Within DFT-PBEsol, the (010) surface of orthorhombic Hg3STe2 (Cmc21, orthorhombic) (t_film = 3.8 Å) is found to have a theoretical Eg (direct) of 0.994 eV.
Within DFT-HSE06, SrSiAs2O8 (C2/m) is found to have a theoretical Eg (direct) of 5.697 eV.
The (11-20) surface of NiAu2Sb6 (P-31m) (6.8 Å film) was studied in DFT-HSE06 (remark: doubtful: the gap is so narrow that the bands may be crossed or inverted), where its theoretical Eg (direct) equals 0.104 eV.
Within DFT-PBEsol, RhAsS (Pca21) is found to have a theoretical Eg (direct) of 1.591 eV.
The (11-20) surface of trigonal ordered Rb0.5K0.5CdAs (P-3m1, trigonal) (t_film = 4.5 Å) was studied in DFT-HSE06, where its theoretical Eg (direct) equals 1.820 eV.
The (110) surface of orthorhombic Ba2PN3 (Cmcm, orthorhombic) (t_film = 16.4 Å) was studied in DFT-r2SCAN, where its theoretical Eg (direct) equals 1.156 eV.
The (11-20) surface of trigonal RbSnInCl6 (P312, trigonal) (t_film = 10.6 Å) was studied in optB88-vdW, where its theoretical Eg (direct) equals 3.024 eV.
The (11-20) surface of trigonal CsYCdBr6 (P312, trigonal) (t_film = 10.7 Å) was studied in DFT-HSE06, where its theoretical Eg (direct) equals 4.412 eV.
Within DFT-HSE06, rhombohedral Pb3Sn2Se4Te (R3m, rhombohedral) is found to have a theoretical Eg (direct) of 0.489 eV.
Within HSE06+D3, rhombohedral scandium triiodide (R-3, rhombohedral) is found to have a theoretical Eg (direct) of 3.397 eV.
The (10-10) surface of hexagonal CaCuBi (P63mc, hexagonal) (t_film = 4.0 Å) was studied in DFT-PBEsol, where its theoretical Eg (direct) equals 0.319 eV.
Within DFT-r2SCAN, the (110) surface of orthorhombic ordered Ba0.5Ca1.5Ge (Pmc21, orthorhombic) (t_film = 8.6 Å) is found to have a theoretical Eg (direct) of 0.404 eV.